Calculated properties

r2SCAN+rVV10 run on a free-standing (110) film of 4 cation layers cut from rutile (P42/mnm) TiO2, in-plane lattice relaxed, with areas as cut, bare (remark: not checked against measurements; these methods wrongly put other TiO2 phases below rutile) finished: E − E_bulk(rutile, P42/mnm) = 245.1 meV per cation